## amorphous InGaZnO4 (cooled at 3 K/ps), O atom (bonded to 1 In and 3 Zn; 3.86 Å from the defect) at interstitial H (charge -1; as H on metal; nearest metals In at 1.9 Å, Zn at 1.9 Å, Zn at 2.5 Å, In at 3.2 Å and In at 3.3 Å)
LAK on r2SCAN geometries results
remark: such values missed their lab check; a learned potential made the glass; usually not the lowest form at this charge; includes a lasting rearrangement of the glass
nuclear quadrupole coupling constant C_Q of ¹⁷O: -2.45 MHz